Simulation summary

Crystal	Space group	System	Theory	Change in volume [%]
ordered Cd<sub>0.2</sub>Zn<sub>0.8</sub>Te	I-4m2, #119	at a pressure of 2 GPa	DFT-PBEsol	-3.705
YLuGa<sub>2</sub>O<sub>6</sub>	I-42m, #121	at a pressure of 5 GPa	DFT-PBE	-2.703
Ni<sub>3</sub>CuIn<sub>2</sub>	P-6m2, #187	at a pressure of 3 GPa	DFT-PBEsol	-1.896
WSnTe4	P3m1	at 3 GPa	rev-vdW-DF2	-7.513
Mn<sub>2</sub>PCl	R-3m, #166	at a pressure of 4.5 GPa	DFT-PBE	-6.961
Sr2CeWS6	P4/mmm	at 4 GPa	DFT-PBEsol	-4.882
Nb<sub>2</sub>Si<sub>3</sub>C<sub>5</sub>	R3m, #160	at a pressure of 2 GPa	DFT-PBEsol	-0.948
B2NP	P-6m2	at 3 GPa	PBE+D3(BJ)	-7.439
Mn2OSe	R-3m	at 10 GPa	DFT-PBEsol	-7.808
MgCdZn2O4	P3m1	at 4 GPa	DFT (LDA)	-2.708
MoReSe4	P-6m2	at 4.5 GPa	rev-vdW-DF2	-7.644
Ni<sub>3</sub>AgCuIn	P-6m2, #187	at a pressure of 5 GPa	DFT-PBEsol	-2.917
Sr<sub>4</sub>HgCdGe<sub>2</sub>	R-3m, #166	at a pressure of 1 GPa	DFT-PBEsol	-2.488
Zn<sub>3</sub>InAlO<sub>6</sub>	R3m, #160	at a pressure of 5 GPa	DFT-PBEsol	-3.218
Ti2PN	P4/mmm	at 6 GPa	DFT-PBE	-3.190
Mn<sub>3</sub>PtN	R-3m, #166	at a pressure of 8 GPa	DFT-PBEsol	-5.554
ordered CdSe<sub>0.2</sub>Te<sub>0.8</sub>	I4/mmm, #139	at a pressure of 2 GPa	DFT (r2SCAN)	-3.334
CaCo2SnO6	R32	at 9 GPa	DFT-PBEsol	-4.109
Ti<sub>3</sub>Nb<sub>2</sub>N<sub>5</sub>	R-3m, #166	at a pressure of 12 GPa	DFT (LDA)	-3.327
Al2Cu	I4/mmm	at 3 GPa	DFT-PBEsol	-2.653
Ag<sub>2</sub>Cu<sub>3</sub>NiSn<sub>2</sub>	R3m, #160	at a pressure of 4.5 GPa	DFT-PBE	-4.037
TaMoN<sub>2</sub>	P-6m2, #187	at a pressure of 6 GPa	DFT-PBE	-1.734
Ti2InC	P63/mmc	at 3 GPa	DFT-PBEsol	-2.029
FeCo<sub>9</sub>	P-6m2, #187	at a pressure of 6 GPa	DFT-PBE	-2.718
GaAlO<sub>3</sub>	R-3, #148	at a pressure of 3 GPa	DFT-PBEsol	-1.257
Ti<sub>2</sub>AuCuSi<sub>4</sub>	P-4m2, #115	at a pressure of 15 GPa	DFT-PBEsol	-8.294
ZnGeN2	P-6m2	at 4 GPa	PBE+D3(BJ)	-4.809
TaSbO<sub>5</sub>	I4mm, #107	at a pressure of 15 GPa	DFT-PBEsol	-11.46
IrO2	P42/mnm	at 4 GPa	DFT-PBEsol	-1.317
YSc<sub>2</sub>N<sub>3</sub>	P-3m1, #164	at a pressure of 3 GPa	DFT-PBE	-1.573
Sn<sub>2</sub>CGe	P-4m2, #115	at a pressure of 1.5 GPa	DFT (r2SCAN)	-1.779
Bi2ScAlO6	P4/mmm	at 1.5 GPa	DFT-PBEsol	-0.814